When SnPtS3Te (space group Pm) is calculated with rVV10, the calculated band-gap energy is 0.23 eV.
We ran HISS+SOC on YInSc₂Te₂ (space group P4mm) (biaxially strained by +1.6% in the (001) plane, cell otherwise fixed) and found that its calculated band-gap energy is 0.00 eV.
When ScFeGa₅ (space group P4/mmm) is calculated with PBEsol, the calculated band-gap energy is 0.00 eV.
We ran PBEsol+D3 on ZnBeSe₂ (space group I4̄2d) (sheared by +4.5% between the [110] and [001] axes) and found that its calculated band-gap energy is 2.36 eV.
We ran HSE06 on HgPbTeSe (space group Pmm2) and found that its calculated band-gap energy is 0.40 eV.
When Cd2ZrO4 (space group Imma) is calculated with HSE06, the calculated band-gap energy is 2.98 eV.
When TaGaSeCl4 (space group C2) (-3% uniaxial strain along [100], other dimensions held) is calculated with LDA, the calculated band-gap energy is 1.54 eV.
We ran HSE12s on LaRu₂Si₂N (space group I4/mmm) (+3% uniaxial strain parallel to [110]) and found that its calculated band-gap energy is 0.00 eV.